Computed values

With r²SCAN, we obtain for Ti on Hf's site next to interstitial H in monoclinic HfO2 in P21/c (net spin 0 μB at charge -1 and 1 μB at charge -2, in a metastable form at charge -2) (remark: one charge is never the lowest (negative U); the pair isn't bound at some charges; the host also self-traps holes; such values missed their lab check) a full width at half maximum of the emission band at 0 K for hole capture at charge -2 of 0.51 eV.